{"compound": "CH3CH2I adsorbed on Ru(0001) precovered with 0.6 cymene per nm²", "system": "1.59 nm² cell, cymene: p-cymene", "method": "rev-vdW-DF2", "remark": "this method missed its lab check on clean surfaces; the clean surface's cell may differ in width", "ΔΔE_ads vs. clean surface (positive = weaker binding) [eV]": 0.10}
{"compound": "MoCl4 adsorbed on Mo(110) precovered with 10.7 CO per nm²", "system": "1.12 nm² cell", "method": "rev-vdW-DF2", "remark": "this method missed its lab check on clean surfaces; it may split as it lands; a ligand has nearly left the adsorbed molecule; an adsorbed state may be short-lived; it binds differently on the clean surface", "ΔΔE_ads vs. clean surface (positive = weaker binding) [eV]": 4.51}